First-principles data

V_O–2H complex near the interface of a-HfO2 on a-SiO2, 1.5 angstroms inside the SiO2 (amorphous) from interface 1
functional: TASK
remark: one site in one model; a metastable level in HSE06; includes a wider rearrangement of the stack; the same calculation in HSE06 missed its lab check
+1/0 trap level above the valence band edge of amorphous HfO2: 1.89 eV